tantalum pentoxide (Ta2O5) (C2/m, no. 12), +2% isotropic strain within the (100) plane | r2SCAN (remark: without LO-TO splitting) | highest-frequency Γ mode without LO–TO splitting 977 1/cm